{"formula": "RbAgSn3", "sg": "I4mm", "case": "neutral Sn vacancy, Sn-rich", "xc": "r²SCAN+rVV10", "defect formation energy [eV]": 0.8}
{"formula": "SnGaPt", "sg": "F-43m", "case": "neutral vacant Sn site, under tin-rich conditions", "xc": "r2SCAN", "defect formation energy [eV]": 1.8}
{"formula": "MgIn2N2", "sg": "R-3m", "case": "neutral N vacancy, N-rich", "xc": "r²SCAN+rVV10", "defect formation energy [eV]": 1.1}
{"formula": "BaCa2Si3O9", "sg": "P-1", "case": "neutral O vacancy, O-rich", "xc": "r2SCAN", "defect formation energy [eV]": 5.7}
{"formula": "Pd2Ca2Si", "sg": "Fdd2", "case": "neutral vacant Ca site, under calcium-rich conditions", "xc": "r2SCAN", "defect formation energy [eV]": 2.0}
{"formula": "Cu2CdSnSe2S2", "sg": "Fmm2", "case": "neutral Cu vacancy, Cu-rich", "xc": "r2SCAN", "defect formation energy [eV]": 0.5}
{"formula": "InSc3N2", "sg": "P63/mmc", "case": "neutral vacant N site, under nitrogen-rich conditions", "xc": "r2SCAN", "defect formation energy [eV]": 5.0}
{"formula": "Li2CaGd3Ru2O12", "sg": "P1", "case": "neutral O vacancy, O-rich", "xc": "r2SCAN", "defect formation energy [eV]": 1.3}
{"formula": "Ag6GeO8Se", "sg": "I41/amd", "case": "neutral vacant Ag site, under silver-rich conditions", "xc": "r2SCAN", "defect formation energy [eV]": 0.8}
{"formula": "Zr3N", "sg": "R-3c", "case": "neutral vacant N site, under nitrogen-rich conditions", "xc": "r2SCAN", "defect formation energy [eV]": 4.1}
{"formula": "AgCaSr", "sg": "C2/m", "case": "neutral vacant Sr site, under strontium-rich conditions", "xc": "r2SCAN", "defect formation energy [eV]": 1.6}
{"formula": "Ni12Fe17", "sg": "I-43m", "case": "neutral vacant Ni site, under nickel-rich conditions", "xc": "r2SCAN", "defect formation energy [eV]": 1.4}
{"formula": "Ag2CaGe2", "sg": "I4/mmm", "case": "neutral vacant Ca site, under calcium-rich conditions", "xc": "r2SCAN", "defect formation energy [eV]": 3.7}
{"formula": "Ti3Ba3O8", "sg": "C2/m", "case": "neutral vacant O site, under oxygen-rich conditions", "xc": "r2SCAN", "defect formation energy [eV]": 5.8}
{"formula": "ThHgN", "sg": "P4/nmm", "case": "neutral vacant N site, under nitrogen-rich conditions", "xc": "r2SCAN", "defect formation energy [eV]": 3.3}
{"formula": "Ir2Mn", "sg": "Cm", "case": "neutral vacant Mn site, under manganese-rich conditions", "xc": "r2SCAN", "defect formation energy [eV]": 2.1}